Relaxed structures from a DFT study of the Zn vacancy at the threading mixed (a+c) dislocation in ZnO (P63mc)

They can include metastable forms and reference structures, such as a clean host or a free molecule. Learned potentials proposed many of the starting structures, and made any amorphous part.

The defect in the dipole's cell (O336Zn335, charge -2), relaxed in r2SCAN:
671
Lattice="19.4025 -19.5811 2.2742 19.1206 19.5811 -3.3933 0 0 10.4225" pbc="T T T"
O 17.108 12.094 -2.006
O 23.558 12.125 -1.97
O 15.61 14.972 -1.978
O 21.907 9.298 -1.941
O 20.351 12.102 -1.915
O 18.893 14.911 -1.825
O 22.132 14.928 -1.806
Zn 28.361 7.507 -1.726
Zn 13.818 10.274 -1.649
Zn 26.737 10.255 -1.593
O 17.649 17.715 -1.637
O 20.861 17.717 -1.608
Zn 15.418 7.346 -1.496
Zn 15.463 13.066 -1.466
Zn 25.185 7.47 -1.41
Zn 17.029 10.205 -1.413
Zn 23.531 10.254 -1.367
Zn 25.185 13.061 -1.383
Zn 26.927 4.713 -1.316
Zn 18.71 7.415 -1.291
Zn 21.976 7.452 -1.259
Zn 20.291 10.226 -1.312
Zn 18.715 13.018 -1.294
Zn 21.963 13.04 -1.268
Zn 17.238 15.825 -1.198
Zn 32.444 1.271 -1.095
Zn 28.887 2.082 -1.052
Zn 20.539 4.664 -1.083
Zn 23.764 4.679 -1.125
Zn 20.505 15.828 -1.125
Zn 35.675 0.916 -1.041
Zn 25.764 1.912 -0.904
Zn 19.246 18.626 -0.913
Zn 19.373 1.907 -0.8
Zn 22.577 1.902 -0.816
O 32.982 4.913 -0.789
Zn 27.691 -0.84 -0.575
Zn 34.529 3.762 -0.597
Zn 21.347 -0.886 -0.469
Zn 24.545 -0.89 -0.508
O 8.445 1.94 -0.498
O 11.65 1.885 -0.509
O 7.204 4.702 -0.275
Zn 13.01 0.559 -0.189
O 31.716 -4.447 -0.148
Zn 26.592 -3.663 -0.15
O 10.543 4.62 -0.105
O 9.018 7.47 -0.067
Zn 29.875 -3.603 -0.006
Zn 3.622 0.919 0.027
Zn 6.832 0.935 0.025
Zn 10.021 0.88 0.02
O 29.797 4.861 -0.045
Zn 31.524 4.005 0.057
O 10.691 10.307 0.07
Zn 28.377 -6.448 0.189
Zn 17.045 -3.736 0.165
Zn 5.559 3.735 0.25
O 12.302 7.376 0.188
O 28.285 7.556 0.232
Zn 8.818 3.716 0.324
O 13.871 10.289 0.347
O 13.956 4.4 0.376
Zn 7.346 6.54 0.447
O 26.667 10.307 0.375
Zn 31.623 -6.346 0.468
Zn 12.121 3.573 0.538
O 15.477 7.352 0.504
O 15.513 13.098 0.524
O 12.342 -4.719 0.649
O 33.839 -1.765 0.603
O 26.918 4.696 0.642
Zn 10.586 6.468 0.622
O 25.144 7.483 0.558
O 17.065 10.221 0.576
O 23.498 10.281 0.607
O 25.125 13.12 0.59
Zn 15.589 -6.575 0.686
Zn 29.977 6.64 0.669
O 18.735 7.4 0.696
O 21.972 7.443 0.718
O 20.293 10.239 0.669
O 18.728 13.049 0.69
O 21.94 13.079 0.71
O 10.738 -7.47 0.81
Zn 33.329 -3.662 0.841
O 17.261 4.549 0.799
O 23.775 4.646 0.85
Zn 12.228 9.278 0.811
Zn 28.347 9.394 0.84
O 17.269 15.879 0.793
O 35.726 0.989 0.943
O 32.574 1.272 0.875
O 28.962 2.007 0.905
O 20.555 4.621 0.903
O 20.495 15.879 0.859
Zn 13.826 6.325 0.957
Zn 13.801 12.195 0.967
Zn 14.05 -3.943 1.056
O 30.614 -0.612 1.12
O 25.791 1.853 1.075
Zn 26.813 6.585 1.099
Zn 15.405 9.262 1.087
O 19.236 18.686 1.066
O 7.59 -7.46 1.205
Zn 12.422 -6.591 1.226
O 9.295 -4.676 1.23
O 16.175 1.725 1.211
O 19.387 1.834 1.187
O 22.595 1.847 1.167
Zn 25.144 9.342 1.152
Zn 17.071 12.101 1.215
Zn 15.557 14.95 1.237
Zn 28.657 3.924 1.263
Zn 17.09 6.473 1.274
Zn 23.617 6.537 1.348
Zn 18.669 9.295 1.268
Zn 21.926 9.322 1.295
Zn 20.34 12.102 1.316
Zn 23.572 12.126 1.269
Zn 10.811 -9.337 1.398
O 27.68 -0.897 1.38
Zn 35.467 -0.925 1.353
Zn 15.592 3.631 1.381
O 34.526 3.843 1.37
Zn 20.371 6.523 1.396
Zn 18.865 14.891 1.4
Zn 22.115 14.907 1.426
O 6.196 -4.631 1.49
O 11.337 -1.941 1.54
O 21.358 -0.958 1.515
O 24.556 -0.956 1.472
Zn 32.493 -0.656 1.492
Zn 25.431 3.748 1.486
O 14.941 -1.352 1.585
O 18.139 -1.012 1.582
Zn 18.923 3.731 1.577
Zn 22.201 3.74 1.6
Zn 17.622 17.676 1.592
Zn 20.834 17.683 1.619
Zn 9.249 -6.568 1.721
O 8.163 -1.816 1.677
Zn 30.743 1.577 1.687
Zn 34.156 1.96 1.726
Zn 10.946 -3.832 1.781
O 23.372 -3.753 1.801
O 26.649 -3.738 1.845
O 4.954 -1.829 1.763
O 12.969 0.59 1.766
Zn 27.492 1.035 1.759
O 20.152 -3.752 1.88
Zn 21.018 0.951 1.917
Zn 24.239 0.957 1.871
O 20.112 -14.895 2.003
O 23.333 -14.886 1.955
O 21.909 -6.546 2.047
O 25.154 -6.533 2.024
O 29.988 -3.684 1.989
Zn 17.836 0.913 1.951
O 3.65 0.964 2.01
O 6.862 0.988 2.005
O 10.04 0.956 1.993
O 31.363 3.636 1.964
O 16.959 -14.834 2.135
O 21.88 -12.118 2.106
O 25.131 -12.099 2.094
O 23.563 -9.325 2.111
O 16.979 -3.866 2.127
Zn 7.817 -3.709 2.109
Zn 29.37 -1.725 2.05
Zn 14.854 0.645 2.135
O 20.334 -9.341 2.207
O 26.828 -9.3 2.162
O 18.703 -6.576 2.233
O 28.426 -6.467 2.175
Zn 4.62 -3.719 2.244
Zn 22.986 -1.849 2.227
Zn 26.192 -1.821 2.22
O 5.587 3.782 2.236
Zn 19.802 -18.688 2.318
O 18.671 -12.097 2.254
Zn 19.788 -1.851 2.294
O 8.861 3.781 2.315
Zn 33.008 4.68 2.303
Zn 16.602 -1.958 2.397
Zn 13.066 -1.467 2.366
Zn 9.827 -0.972 2.367
Zn 6.574 -0.918 2.444
O 7.372 6.576 2.431
Zn 21.729 -15.879 2.53
O 15.5 -12.01 2.523
O 17.121 -9.302 2.463
O 31.685 -6.353 2.469
Zn 21.788 -4.643 2.543
Zn 25.021 -4.616 2.514
Zn 3.342 -0.934 2.479
O 12.203 3.675 2.543
Zn 18.529 -15.898 2.609
O 29.928 6.424 2.623
O 10.629 6.5 2.611
Zn 23.51 -13.059 2.678
Zn 25.193 -10.233 2.747
Zn 23.546 -7.438 2.69
Zn 26.787 -7.394 2.739
O 15.494 -6.522 2.651
Zn 18.646 -4.683 2.723
Zn 28.329 -4.512 2.666
Zn 11.726 1.74 2.71
Zn 2.033 1.856 2.718
Zn 5.253 1.884 2.71
Zn 8.476 1.874 2.732
Zn 20.29 -13.085 2.751
Zn 21.97 -10.27 2.772
Zn 20.353 -7.475 2.8
O 33.413 -3.592 2.846
O 12.273 9.272 2.807
O 28.283 9.285 2.803
Zn 17.1 -13.06 2.95
Zn 18.763 -10.268 2.941
Zn 28.433 -10.227 2.853
O 13.917 -9.274 2.891
Zn 30.032 -7.355 2.93
O 13.848 -3.649 2.905
Zn 7.213 4.674 2.949
O 12.267 -11.992 3.049
Zn 31.588 -4.409 3.035
O 13.882 6.32 2.961
O 13.865 12.173 2.965
Zn 17.17 -7.456 3.087
Zn 10.522 4.578 3.105
O 26.74 6.508 3.064
O 15.45 9.235 3.082
O 25.099 9.303 3.121
O 12.33 -6.484 3.194
Zn 15.513 -4.641 3.208
O 28.548 3.751 3.2
Zn 8.992 7.471 3.151
O 17.108 12.096 3.206
O 23.561 12.121 3.242
O 15.608 14.978 3.237
Zn 15.594 -10.223 3.284
O 35.471 -0.854 3.329
O 17.125 6.431 3.265
O 23.574 6.482 3.322
O 18.687 9.273 3.253
O 21.913 9.296 3.271
Zn 10.65 10.327 3.287
O 20.352 12.102 3.297
Zn 13.982 -12.901 3.356
O 10.717 -9.244 3.364
O 32.459 -0.606 3.445
O 15.655 3.554 3.389
O 20.365 6.479 3.377
Zn 12.238 7.371 3.394
Zn 28.454 7.412 3.44
O 18.892 14.915 3.388
O 22.133 14.927 3.406
O 25.361 3.669 3.458
Zn 30.448 4.572 3.532
Zn 14.006 -7.448 3.553
O 30.592 1.25 3.646
O 18.93 3.665 3.568
O 22.165 3.674 3.582
Zn 13.845 4.401 3.556
Zn 26.766 10.22 3.616
Zn 13.819 10.28 3.56
O 17.653 17.726 3.577
O 20.864 17.718 3.603
Zn 12.398 -10.191 3.745
O 9.158 -6.482 3.688
O 10.805 -3.687 3.746
O 27.371 0.933 3.749
O 34.142 2.076 3.71
Zn 15.421 7.348 3.715
Zn 15.461 13.073 3.744
Zn 33.826 -1.859 3.844
Zn 27.014 4.721 3.842
Zn 25.219 7.464 3.811
Zn 17.03 10.207 3.797
Zn 23.543 10.249 3.843
Zn 25.195 13.048 3.827
Zn 12.511 -4.661 3.898
O 17.793 0.842 3.929
O 20.966 0.876 3.898
O 24.16 0.879 3.853
Zn 18.716 7.414 3.92
Zn 20.295 10.225 3.899
Zn 18.714 13.02 3.916
Zn 21.967 13.038 3.943
O 29.192 -1.861 3.976
Zn 17.232 4.604 4.007
Zn 21.99 7.449 3.951
Zn 17.235 15.834 4.009
Zn 10.839 -7.433 4.058
O 7.73 -3.625 4.081
O 14.776 0.593 4.096
Zn 20.555 4.664 4.127
Zn 23.81 4.675 4.083
Zn 20.507 15.829 4.085
O 4.572 -3.657 4.222
O 22.929 -1.917 4.206
O 26.12 -1.907 4.196
Zn 35.672 0.932 4.165
Zn 32.466 1.29 4.226
Zn 28.943 2.087 4.163
O 32.72 4.846 4.208
O 19.83 -18.636 4.301
O 19.732 -1.925 4.272
O 12.976 -1.319 4.331
Zn 30.665 -0.639 4.296
Zn 25.785 1.93 4.313
Zn 19.252 18.629 4.299
O 16.599 -2.086 4.374
O 9.737 -0.878 4.354
O 6.51 -0.843 4.426
Zn 16.163 1.86 4.421
Zn 19.376 1.908 4.412
Zn 22.584 1.909 4.397
O 21.746 -15.83 4.513
Zn 7.638 -7.453 4.455
Zn 9.33 -4.707 4.478
O 21.733 -4.683 4.519
O 24.997 -4.657 4.498
O 3.306 -0.873 4.46
O 18.537 -15.831 4.588
Zn 34.316 3.839 4.613
O 20.285 -13.04 4.728
O 23.521 -13.021 4.658
O 21.955 -10.247 4.748
O 25.205 -10.213 4.728
O 23.53 -7.445 4.669
O 26.814 -7.397 4.725
Zn 6.194 -4.654 4.731
O 18.553 -4.741 4.69
O 28.375 -4.545 4.66
Zn 21.348 -0.883 4.744
Zn 24.54 -0.873 4.707
Zn 27.709 -0.804 4.654
O 2 1.908 4.698
O 5.22 1.937 4.691
O 8.444 1.94 4.713
O 11.651 1.884 4.702
O 28.465 -10.218 4.842
O 20.301 -7.48 4.771
Zn 11.257 -2.065 4.781
Zn 14.908 -1.283 4.82
Zn 18.128 -0.904 4.805
O 17.074 -13.001 4.923
O 18.725 -10.245 4.913
O 30.091 -7.373 4.928
Zn 8.125 -1.869 4.907
O 7.198 4.699 4.937
Zn 18.224 -17.73 5.035
Zn 23.37 -3.678 5.022
Zn 26.643 -3.647 5.04
Zn 4.925 -1.866 4.993
Zn 13.012 0.56 5.023
O 17.085 -7.491 5.055
O 31.73 -4.439 5.058
Zn 20.162 -3.673 5.112
O 10.54 4.617 5.106
O 9.014 7.463 5.144
Zn 20.149 -14.935 5.249
Zn 23.358 -14.915 5.189
O 15.517 -10.242 5.249
O 15.362 -4.758 5.161
Zn 3.618 0.923 5.239
Zn 6.83 0.937 5.236
Zn 10.021 0.881 5.232
O 13.887 -12.958 5.298
Zn 21.909 -12.122 5.344
Zn 25.136 -12.095 5.32
Zn 23.575 -9.295 5.343
Zn 21.925 -6.489 5.281
Zn 25.153 -6.47 5.256
Zn 30.004 -3.375 5.297
O 10.69 10.292 5.284
Zn 17.013 -14.9 5.428
Zn 20.37 -9.323 5.447
Zn 26.819 -9.261 5.381
Zn 28.415 -6.38 5.376
Zn 17.046 -3.737 5.377
O 30.023 4.713 5.413
O 12.302 7.369 5.398
O 28.278 7.529 5.4
Zn 18.721 -12.122 5.491
O 13.902 -7.495 5.517
Zn 18.746 -6.531 5.48
Zn 5.55 3.736 5.461
Zn 8.815 3.716 5.535
O 13.956 4.397 5.587
O 13.876 10.275 5.556
O 26.673 10.298 5.582
O 12.315 -10.243 5.707
Zn 17.185 -9.339 5.717
Zn 31.622 -6.326 5.679
Zn 12.12 3.572 5.749
Zn 7.341 6.538 5.658
O 15.479 7.346 5.715
O 15.518 13.089 5.735
Zn 15.556 -12.125 5.828
O 33.867 -1.748 5.829
O 26.882 4.699 5.808
Zn 10.584 6.465 5.832
Zn 29.967 6.562 5.778
O 25.153 7.478 5.78
O 17.068 10.216 5.787
O 23.501 10.279 5.817
O 25.128 13.116 5.8
Zn 15.589 -6.58 5.899
O 12.34 -4.729 5.86
O 18.737 7.397 5.907
O 21.975 7.439 5.928
O 20.296 10.237 5.88
O 18.731 13.047 5.9
O 21.943 13.078 5.921
O 10.74 -7.49 6.022
Zn 33.319 -3.632 6.048
O 17.264 4.546 6.01
Zn 12.23 9.271 6.02
Zn 28.35 9.355 6.028
O 17.271 15.875 6.001
Zn 14.004 -9.355 6.127
O 30.781 -1.485 6.058
O 29.033 1.916 6.127
O 20.558 4.618 6.113
O 23.782 4.635 6.059
O 20.497 15.877 6.07
O 35.699 1.013 6.154
O 32.451 1.232 6.21
Zn 13.827 6.322 6.168
Zn 13.812 12.176 6.177
Zn 12.432 -12.113 6.315
Zn 14.049 -3.956 6.266
O 25.83 1.841 6.295
Zn 28.572 3.838 6.306
Zn 26.829 6.576 6.315
Zn 15.41 9.254 6.298
O 19.234 18.682 6.278
O 7.599 -7.484 6.42
Zn 12.422 -6.601 6.44
O 9.296 -4.685 6.441
O 16.177 1.724 6.422
O 19.393 1.831 6.399
O 22.608 1.842 6.38
Zn 25.148 9.34 6.36
Zn 17.077 12.096 6.425
Zn 15.564 14.941 6.441
Zn 17.092 6.47 6.485
Zn 23.619 6.527 6.549
Zn 18.672 9.292 6.479
Zn 21.929 9.318 6.504
Zn 20.343 12.1 6.526
Zn 23.574 12.124 6.479
Zn 10.826 -9.357 6.622
O 27.784 -0.939 6.639
Zn 35.471 -0.909 6.568
Zn 15.593 3.63 6.591
O 34.373 3.898 6.583
Zn 20.374 6.52 6.606
Zn 18.868 14.889 6.609
Zn 22.117 14.906 6.637
O 6.2 -4.64 6.702
O 21.365 -0.961 6.727
O 24.577 -0.958 6.687
Zn 32.398 -0.708 6.71
Zn 25.437 3.738 6.71
O 11.338 -1.945 6.751
O 14.944 -1.349 6.797
O 18.143 -1.012 6.793
Zn 18.926 3.729 6.787
Zn 22.204 3.736 6.809
Zn 17.62 17.67 6.8
Zn 20.834 17.68 6.831
Zn 9.254 -6.579 6.931
O 8.164 -1.82 6.889
Zn 34.125 1.976 6.901
O 18.19 -17.671 7.015
Zn 10.947 -3.837 6.992
O 23.366 -3.753 7.008
O 26.633 -3.759 7.037
O 4.957 -1.833 6.975
O 12.969 0.588 6.977
Zn 27.53 1.009 6.996
Zn 30.789 1.991 7.013
O 20.147 -3.756 7.091
Zn 21.026 0.949 7.129
Zn 24.258 0.958 7.082
O 20.074 -14.9 7.223
O 23.317 -14.89 7.168
O 25.144 -6.541 7.237
Zn 17.84 0.913 7.162
O 3.646 0.964 7.222
O 6.86 0.986 7.217
O 10.04 0.954 7.205
O 21.864 -12.123 7.319
O 25.121 -12.109 7.303
O 23.553 -9.331 7.321
O 21.901 -6.548 7.258
O 16.978 -3.867 7.338
O 29.956 -3.824 7.315
Zn 7.82 -3.714 7.32
Zn 14.855 0.646 7.346
O 16.872 -14.849 7.392
O 20.32 -9.348 7.419
O 26.816 -9.325 7.367
O 18.692 -6.586 7.447
O 28.408 -6.537 7.361
Zn 22.998 -1.847 7.438
Zn 26.215 -1.835 7.402
Zn 29.412 -1.832 7.385
O 5.579 3.781 7.447
Zn 19.795 -18.681 7.527
O 18.64 -12.104 7.462
Zn 4.624 -3.724 7.455
Zn 19.792 -1.853 7.505
O 8.859 3.779 7.526
Zn 16.605 -1.958 7.607
Zn 13.069 -1.471 7.576
Zn 9.829 -0.975 7.578
Zn 32.835 4.657 7.595
O 7.367 6.572 7.642
Zn 21.705 -15.874 7.743
O 17.095 -9.326 7.684
O 31.695 -6.392 7.681
Zn 25.006 -4.621 7.724
Zn 3.346 -0.935 7.691
Zn 6.577 -0.921 7.655
Zn 18.472 -15.894 7.831
O 15.416 -12.076 7.79
Zn 21.784 -4.644 7.753
Zn 28.264 -4.606 7.846
O 12.201 3.674 7.753
O 10.627 6.497 7.822
O 29.813 6.607 7.766
Zn 23.498 -13.062 7.89
Zn 23.536 -7.444 7.901
Zn 26.768 -7.426 7.945
O 15.491 -6.522 7.863
Zn 18.642 -4.691 7.934
Zn 11.726 1.738 7.921
Zn 2.028 1.856 7.929
Zn 5.252 1.883 7.921
Zn 8.475 1.872 7.943
Zn 20.268 -13.085 7.961
Zn 21.959 -10.274 7.984
Zn 25.181 -10.244 7.956
Zn 20.346 -7.479 8.012
O 31.348 3.572 8.024
O 12.273 9.269 8.018
O 28.252 9.339 7.999
Zn 28.428 -10.234 8.062
O 13.905 -9.269 8.091
Zn 30.03 -7.367 8.136
O 13.846 -3.65 8.111
O 33.413 -3.611 8.059
Zn 17.068 -13.063 8.169
Zn 18.75 -10.277 8.157
Zn 31.6 -4.446 8.245
Zn 7.208 4.67 8.159
O 13.88 6.319 8.173
O 13.865 12.168 8.179
O 12.262 -11.977 8.27
Zn 17.157 -7.473 8.299
O 28.306 3.641 8.285
Zn 10.52 4.576 8.316
O 26.717 6.5 8.291
O 15.449 9.234 8.295
O 25.089 9.31 8.332
O 12.328 -6.483 8.407
Zn 15.512 -4.641 8.42
Zn 29.905 4.793 8.405
Zn 8.989 7.463 8.362
Zn 15.553 -10.266 8.484
O 35.459 -0.864 8.546
O 17.12 6.43 8.476
O 23.552 6.48 8.526
O 18.685 9.272 8.463
Zn 10.648 10.317 8.495
Zn 13.861 -13.099 8.553
O 10.716 -9.247 8.583
O 15.651 3.552 8.599
O 20.356 6.478 8.587
Zn 12.236 7.368 8.606
O 32.391 -0.656 8.661
O 25.298 3.651 8.681
Zn 14.003 -7.452 8.765
O 30.496 1.163 8.834
O 18.919 3.662 8.778
O 22.139 3.663 8.791
Zn 13.842 4.4 8.767
O 9.156 -6.482 8.897
O 34.164 2.067 8.88
Zn 12.401 -10.194 8.966
O 10.803 -3.688 8.957
Zn 33.809 -1.869 9.026
O 27.334 0.884 8.964
Zn 12.511 -4.661 9.109
O 17.79 0.841 9.14
O 20.958 0.87 9.108
O 24.142 0.858 9.06
Zn 17.226 4.604 9.218
Zn 10.836 -7.435 9.268
O 7.73 -3.626 9.292
O 29.265 -1.952 9.344
O 14.773 0.594 9.308
O 4.574 -3.659 9.433
O 22.924 -1.925 9.416
O 26.113 -1.942 9.378
O 19.818 -18.63 9.513
O 19.729 -1.927 9.483
O 12.975 -1.321 9.542
O 16.599 -2.085 9.585
O 9.737 -0.878 9.565
O 6.511 -0.844 9.637
Zn 30.644 -0.624 9.614
Zn 16.162 1.86 9.632
O 21.728 -15.828 9.724
Zn 7.641 -7.464 9.66
Zn 9.329 -4.709 9.689
O 21.721 -4.69 9.729
O 24.966 -4.675 9.709
O 3.307 -0.876 9.671
O 18.495 -15.828 9.807
O 28.265 -4.64 9.848
O 20.27 -13.041 9.936
O 23.511 -13.026 9.869
O 25.193 -10.228 9.938
O 23.516 -7.457 9.879
O 26.786 -7.433 9.935
Zn 6.196 -4.659 9.94
O 18.548 -4.744 9.901
O 2.005 1.905 9.909
O 5.222 1.937 9.902
O 21.947 -10.254 9.959
O 20.295 -7.486 9.981
Zn 11.257 -2.066 9.992
Zn 14.908 -1.282 10.029
Zn 18.127 -0.904 10.016
O 17.057 -13.002 10.135
O 18.718 -10.253 10.126
O 28.46 -10.225 10.053
O 30.079 -7.378 10.142
Zn 8.126 -1.871 10.119
Zn 23.351 -3.684 10.238
Zn 4.926 -1.869 10.204
Zn 18.212 -17.73 10.254
O 17.08 -7.494 10.266
Zn 20.155 -3.674 10.323
Zn 23.346 -14.92 10.398
O 15.497 -10.243 10.45
O 15.36 -4.753 10.372
Zn 20.121 -14.937 10.451
O 13.828 -13.018 10.529
Zn 25.128 -12.108 10.533
Zn 21.917 -6.495 10.493
Zn 25.138 -6.486 10.465
Zn 16.929 -14.911 10.589
Zn 21.897 -12.129 10.554
Zn 23.567 -9.304 10.555
Zn 26.805 -9.289 10.599
Zn 18.704 -12.131 10.708
Zn 20.363 -9.328 10.658
O 13.902 -7.489 10.729
Zn 18.741 -6.535 10.688
O 12.315 -10.22 10.93
Zn 17.17 -9.348 10.917
Zn 15.509 -12.138 10.98
Zn 14.008 -9.345 11.347
Zn 12.391 -12.091 11.507
O 18.196 -17.677 12.232
